TPSS run on SnNiCu₂ (space group No. 59) finished: density of states within about 0.2 eV of the Fermi energy = 0.396 states/eV per atom